Crystal; Case; Functional; Remark; Result
Cl-covered Si(001)-2×1; reaction GeCl2(g) + Cl* → GeCl3* (insertion in a surface bond) at a surface Ge atom next to Si, 2.36 nm² cell; transition-state theory on HSE06-D3(BJ)//r2SCAN+rVV10; not checked against measurements; "log10 surface reaction rate constant (s⁻¹, from the adsorbed state, 800 °C) 8.4; log10 surface reaction rate constant (s⁻¹, from the adsorbed state, 1000 °C) 8.9"
Cl-terminated Si(100)-(2×1) (one Cl per dimer atom); "surface Si atom (bonded to Cl and 3 Si; 3.2 Å below the adsorbate-free surface's top heavy atom) beside intact adsorbed RuO4, coverage 0.85 per nm²"; r2SCAN+rVV10; "at best metastable, as a reacted form is lower; a bond of the surface opens"; "d(Si–Cl) 2.11 angstrom; Si-Si bond length (min) 2.33 angstrom; longest Si-Si bond distance 2.37 angstrom"
a-InGaZnO4 at a low density of 5.24 g/cm³; "Ga atom (bonded to 5 O; to 4 O without the defect; 2.40 Å from the defect) at interstitial H (charge -1; as a hydroxyl; nearest metals Ga at 2.4 Å, Zn at 2.8 Å, In at 2.9 Å, Ga at 3.0 Å and Ga at 3.2 Å)"; r²SCAN; "such values missed their lab check; a learned potential made the glass; it may ionize in a larger cell; metals trap two of the electrons, and in HSE06 such forms are almost never as stable as charge +1; includes a lasting rearrangement of the glass"; "C_Q (e²qQ/h) of ⁷¹Ga -19.7 MHz; electric-field-gradient (EFG) asymmetry η 0.74"
the aqueous cleavage of the Si-N bond of Si(NH2)F2-N(SiH3)2 (a cluster model of silicon nitride) by HF with H3O⁺; 3 further explicit waters, etchant at 1 mol/L, its parts already together, associative path; B3LYP-D4/C-PCM; "this method missed its lab check; probably overstates the barrier, as another protonated group would leave first; ωB97M-V's Si-N barriers are far below those from measured etch rates"; rise in G at 25 °C evaluated between the same two points as the ωB97M-V barrier 31.8 kJ/mol
H2O on the Co/Si-terminated (110) surface of CoSi2; -; detailed balance with unit sticking on optB88-vdW//rev-vdW-DF2; the same calculation in rev-vdW-DF2 missed its lab check on binding energies; "log10(k_des/s⁻¹) at 200 °C 9.9; log10(k_des/s⁻¹) at 300 °C 10.6; log10(k_des/s⁻¹) at 400 °C 11.1"
otherwise H-covered GaN(0001); reaction CH3* + H* → CH4(g) (recombinative desorption) at two neighbouring top atoms (B-CH3 and Ga-H), H on three top atoms in four, 1.05 nm² cell; transition-state theory on HSE06-D3(BJ)//r2SCAN+rVV10; r2SCAN+rVV10 missed its lab check on barriers; "log10 of the rate constant in s⁻¹ from an intermediate at 700 °C 0.8; log10 of the rate constant in s⁻¹ from an intermediate at 900 °C 3.0; log10 of the rate constant in s⁻¹ from an intermediate at 1100 °C 4.5"
clean (110) facet of W; "WCl5 adsorbed on a full inhibitor layer of acetylacetone (enol) (bound by Hacac → C5H7O2* + ½ H2; 2.7 per nm²), less one molecule per cell,, 1.48 nm² cell, gas at 10 Pa"; transition-state theory on r2SCAN+rVV10; "not checked against measurements; with estimated vibrations"; log10 of the equilibrium fractional coverage by the intact molecule at 400 °C, ignoring reactions 0.0
Cu3Au-type Pt3Sn; r2SCAN structure; LAK; the lattice has imaginary phonons at 295 K in one or more functionals; mean Fermi velocity v_F 3.64 ×10⁵ m/s
amorphous Si3N4 with 4.3×10¹⁴ cm⁻² NH2 and 4.3×10¹⁴ cm⁻² NH; reaction N-H* + SiMe3(NMe2) → N-SiMe3* + HNMe2 (SiMe3(NMe2) = (dimethylamino)trimethylsilane), 1.16 nm² cell; optB88-vdW//r2SCAN+rVV10; "not checked against measurements; its edge-sharing tetrahedra may be unusually reactive; one patch of a glass that a learned potential made; the slab has a lower form"; "E(adsorbed products) − E(separated reactants) -1.01 eV; ΔE_r for non-interacting reactants going to non-interacting products -0.43 eV; energy required to desorb the gaseous product 0.59 eV"
the reaction CH3CH(C)NCHCNC(CH2)CH2* + O* → CH3CH(C)NCHCNC(CH)CH2* + OH* on Ni(111); -; r2SCAN+rVV10//rev-vdW-DF2; not checked against measurements; ΔE of reaction with adsorbates at infinite separation 0.65 eV
gaseous InH3(NHMe2)⁺; doublet, in loosely held pieces, cation of: (dimethylamine)trihydridoindium; ωB97X-D3(BJ); -; "minimum interatomic separation between In and H 1.742 angstrom; d(In–N) 4.383 angstrom"
bare amorphous HfO2; (dimethylamino)trimethylsilane adsorbed, 1.19 nm² cell, gas at 10 Pa; transition-state theory on optB88-vdW//r2SCAN+rVV10; "not checked against measurements; one patch of a glass that a learned potential made"; log10 of the equilibrium fractional coverage by the intact molecule at 250 °C, ignoring reactions 0.0
the reaction AlH2(CH3)* → AlH2* + CH3* on Al/Ir-terminated IrAl(110); -; rev-vdW-DF2; "this method puts whole depositions too far uphill; a bond is so stretched that an adsorbate may be little more than its pieces"; ΔE of reaction with adsorbates at infinite separation 0.71 eV
gas-phase formation of Rh(CH2CHCH2)2Cl and BCl2CH2CHCH2 from Rh(CH2CHCH2)3 and BCl3 via ligand exchange; -; transition-state theory with Eckart tunneling on PW6B95-D3(BJ)//ωB97X-D3(BJ); "not checked against measurements; overstated, as the saddle lies below the reactants"; "log10(k_∞/cm³ molecule⁻¹ s⁻¹) at 100 °C -14.7; log10(k_∞/cm³ molecule⁻¹ s⁻¹) at 200 °C -15.0; log10(k_∞/cm³ molecule⁻¹ s⁻¹) at 300 °C -15.1; log10(k_∞/cm³ molecule⁻¹ s⁻¹) at 400 °C -15.1"
SiF4 adsorbed on Si-terminated PtSi(011) (axes b < a < c); -; rev-vdW-DF2; this method missed its lab check on binding energies; "free energy of adsorption with harmonic vibrational contributions at 200 °C and 10 Pa 0.86 eV; free energy of adsorption with harmonic vibrational contributions at 300 °C and 10 Pa 1.07 eV; free energy of adsorption with harmonic vibrational contributions at 400 °C and 10 Pa 1.27 eV"
AlN; (H_i + V_N) complex, charge -1, spin 1/2, about C1 symmetry, nucleus: Al with 1 H at 1.65 Å and 3 N at 1.94 to 1.96 Å, 3.08 Å from the atom with the most spin, mean of 2 alike; r2SCAN on HSE06 geometries; the isotropic part lacks core polarization; "a_iso(²⁷Al) 98.9 MHz; ²⁷Al anisotropic hyperfine constant b (A∥ = a + 2b) 10.1 MHz"
F⁻ attack on a Ge(SiH3)3-SiH3 cluster representing SiGe with Ge–Si bond rupture in aqueous medium; 3 further explicit waters, etchant at 1 mol/L, direct path with no adduct; ωB97M-V/SMD//B3LYP-D4; "this method missed its lab check; ωB97M-V's barriers for Ge and SiGe are far above those from measured etch rates"; "Gibbs free energy barrier at 25 °C (largest rise from the reactants or any preceding minimum) 182.5 kJ/mol; log₁₀(k_TST/s⁻¹) per bond (25 °C, [etchant] = 1 M) -19.2; common logarithm of the per-bond second-order rate constant k_2 in L mol⁻¹ s⁻¹ (Eyring theory, 25 °C, infinite dilution) -19.2"
Si32P4O74 supercell representing PSG with Si/P = 8; reaction P=O + NH3 → P(NH2)-OH of one molecule with one P=O bond, at one 1.46 Å bond picked as typical, with the attacked P bonded to O at 1.46, O at 1.55, O at 1.57 and O at 1.57 Å, and the double bond's O to 1 P; r2SCAN+rVV10; the glass is a bond-switching model; "ZPE correction to the barrier measured from the separated reactants (free gas and empty glass) -0.01 eV; zero-point energy correction to the reaction energy (relative to the free gas and the empty glass) 0.14 eV"
fluorinated β-Ga2O3(010), with 11.6 F per nm²; reaction Ga(THF)* + 3 F* → Ga vacancy + GaF3(THF)(g) at a top Ga atom (originally bonded to 3 F and 2 O), 1.37 nm² cell; ωB97M-V//r2SCAN+rVV10; "not checked against measurements; the surface is metastable, as it has a lower form"; etch product desorption energy 5.30 eV
splitting of chemisorbed Al(CH3)ClI into adsorbed Al(CH3)Cl and an iodine adatom on Al-terminated Al3Ta(110); -; harmonic transition-state theory on optB88-vdW//rev-vdW-DF2; the same calculation in rev-vdW-DF2 missed its lab check on barriers; "log10 of the forward rate coefficient in s⁻¹ at 200 °C 9.1; log10 of the forward rate coefficient in s⁻¹ at 300 °C 9.7; log10 of the forward rate coefficient in s⁻¹ at 400 °C 10.2; log₁₀(k_−1/s⁻¹), reverse step, per site with θ = 1 for each reacting adsorbate, T = 300 °C 11.7; log10 of the reactive sticking coefficient at 300 °C 0.0"
gas-phase dissociative ionization e⁻ + SiHMe2Cl → SiHMeCl⁺ + CH3 + 2 e⁻; -; ωB97M-V//ωB97X-D3(BJ); not checked against measurements; minimum energy thermochemically required for the reaction at 0 K 11.10 eV
bare TiN(100) compared with a-Si3N4 terminated by 4.3 NH2 and 4.3 NH groups per nm²; "initial uptake of tricarbonyl(trimethylenemethane)ruthenium after the inhibitor pyridine (100 Pa; a full layer wherever it stays), precursor at 10 Pa"; transition-state theory on r2SCAN+rVV10 (no better than guessing on published processes); "this method missed its lab check on sticking probabilities; first steps on ideal surfaces, not a film's selectivity; one patch of a glass that a learned potential made; the limits are for a further step that takes 1 s or no time; the slab has a lower form; this approach missed its lab check on selectivity; uptake on TiN(100) is rough"; "lower limit of the base-10 logarithm of the rate of uptake on TiN(100) relative to that on Si3N4 at 150 °C -20.4; lower limit of the base-10 logarithm of the rate of uptake on TiN(100) relative to that on Si3N4 at 250 °C -19.0; lower limit of the base-10 logarithm of the rate of uptake on TiN(100) relative to that on Si3N4 at 350 °C -18.0; upper estimate of the log10 relative uptake rate, TiN (100) versus Si3N4, at 150 °C -9.7; upper estimate of the log10 relative uptake rate, TiN (100) versus Si3N4, at 250 °C -6.4; upper estimate of the log10 relative uptake rate, TiN (100) versus Si3N4, at 350 °C -5.7"
wurtzite-type GaN with antimony substituted on 33.3% of the cation sites; stress-free, one quasi-random Ga32Sb16N48 cell; r²SCAN; not checked against measurements; "a-axis lattice parameter 3.286 angstrom; c-axis length 5.760 angstrom"
amorphous Ta2O5; reaction Ta-O + H2 → Ta-H + H-O of one molecule with one Ta-O bond, at one 1.95 Å bond picked as typical, with the attacked Ta bonded to 6 O, and the leaving O to 2 Ta at an angle of 145° to the bond, before the molecule comes; r2SCAN+rVV10; a learned potential made the glass; "Bader atomic charge Q of the attacked tantalum centre 3.03 e; Bader effective charge of the departing O atom -1.16 e"
interstitial hydrogen in amorphous indium zinc oxide (In:Zn = 1:2); charge -1, with H bonded to In at 1.83 Å, Zn at 1.87 Å, Zn at 2.09 Å, and 2.30 Å from the nearest O; r²SCAN; "a learned potential made the glass; this method's wavenumbers just missed their lab check"; "highest harmonic vibrational frequency of H 1544 cm⁻¹; Bader charge of H -0.45 e"
native-oxide model for ruthenium consisting of a disordered RuO2 layer on Ru(0001) with 3.8 OH per square nanometre; "reaction HfCl4 → HfCl3* + Cl* at a full inhibitor layer of acetic acid (bound by AcOH + OH* → C2H3O2* + H2O; 3.8 per nm²), less one molecule per cell,, 1.57 nm² cell"; rev-vdW-DF2//r2SCAN+rVV10; "not checked against measurements; its electronic state is in doubt; one patch of a glass that a learned potential made; the reference layer relaxed to a lower form"; "apparent activation energy relative to the separated reactants -1.04 eV; activation barrier from the adsorbed state 0.40 eV; E_TS(inhibited) − E_TS(uninhibited), each at its best site 0.60 eV; E(adsorbed products) − E(separated reactants) -1.03 eV"
N_O in amorphous In-Ga oxide (In:Ga = 3:1); charge -1, as a nitride ion, with N bonded to Ga at 1.94 Å, In at 2.09 Å, In at 2.14 Å, In at 2.23 Å; r²SCAN; a learned potential made the glass; "highest harmonic LVM wavenumber of the defect in a rigid host 663 cm⁻¹; Bader charge q_Bader of that N -1.55 e"
aqueous reaction Si(OCH3)3(CH2OC(O)(CH2CH2CH3)) + H2O → Si(OH)(OCH3)2(CH2OC(O)(CH2CH2CH3)) + CH3OH; undissociated molecules at 1 mol/L in pure water, no explicit solvent; LC-ωPBE-D3(BJ)/SMD//B3LYP-D4; checked against only a few measurements; ΔG_rxn at 25 °C -13.0 kJ/mol
amorphous indium-gallium oxide (1:2 In:Ga); "Ga atom (neighbours O at 1.83, 1.90, 2.01, 2.03 and 2.07 Å; nearest metal Ga at 2.98 Å; 2.09 Å from the defect) at an O vacancy (charge +1; the missing O was bonded to 1 In and 3 Ga; nearest metals Ga at 2.1 Å, In at 2.1 Å, Ga at 2.2 Å, Ga at 2.4 Å and Ga at 3.2 Å)"; LAK on r2SCAN geometries; "a learned potential made the glass; it may ionize in a larger cell; this form is never the stable one in HSE06"; "s-orbital spin population in the atom's PAW sphere 0.006 electrons; on-site p spin magnetisation within the PAW radius 0.004 electrons; d spin density integrated over the atom's PAW sphere 0.001 electrons"
InH2 + NH2 dissociation channel of the isolated InH2(NH2) molecule; -; ωB97M-V//ωB97X-D3(BJ); not checked against measurements; BDE(0 K) 3.30 eV
amorphous 3:1:1 indium-gallium-zinc oxide; "In atom (bonded to 7 O; to 5 O without the defect; 3.30 Å from the defect) at interstitial H (charge -1; as a hydroxyl; nearest metals Ga at 2.5 Å, In at 2.7 Å, In at 3.0 Å, In at 3.0 Å and In at 3.3 Å)"; r²SCAN; "not checked against measurements; a learned potential made the glass; it may ionize in a larger cell; metals trap two of the electrons, and in HSE06 such forms are almost never as stable as charge +1; includes a lasting rearrangement of the glass; without the cell's charged background, about 0.2 eV higher per unit of positive charge; with the core hole its sign may differ"; "In 1s BE shift (initial state only) vs. mean In BE of the defect-free film 0.28 eV; change in the atom's initial-state In 1s binding energy on introducing the defect -0.07 eV"
single Co adatom on one layer of pseudomorphic Al on Ru(0001); -; transition-state theory on RPBE with r2SCAN+rVV10's prefactor; "not checked against measurements; functionals disagree on its spin; the added element's arrangement is assumed"; "single-path hopping rate in the most favourable direction at 25 °C 2e+09 s⁻¹; single-path hopping rate in the most favourable direction at 100 °C 9.2e+09 s⁻¹; single-path hopping rate in the most favourable direction at 250 °C 5.3e+10 s⁻¹; single-path hopping rate in the most favourable direction at 400 °C 1.4e+11 s⁻¹"